Simulation summary

| Formula | Space group | Case | Functional | Result | measured |
|---|---|---|---|---|---|
| 4H-copper | - | (101̄0) face, 8.9-Å-thick slab | GGA-PBE | work function φ 4.61 eV | Cu (fcc, Fm-3m): work function = 4.4 eV (polycrystal) |
| GaBP₂ | R3m, No. 160 | Cd_Ga center, sublattice concentration 1/7 | r2SCAN+D3(BJ) | length of lattice vector a 3.497 angstrom; c-axis lattice parameter 17.86 angstrom; mean dopant-site bond length (CN = 4) 2.400 angstrom; relative change in volume per atom 0.897 % | - |
| Mo₂WNbTe₈ | P6̄m2, No. 187 | - | r²SCAN | DOS near E_F (about ±0.4 eV) 0.269 states/eV per atom | - |
| rock-salt magnesia | - | (0 0 1) face, 12.5-Å-thick slab | GGA-PBEsol | ionization potential 5.17 eV | MgO (Fm-3m): ionisation energy = 9.1 eV (UPS) |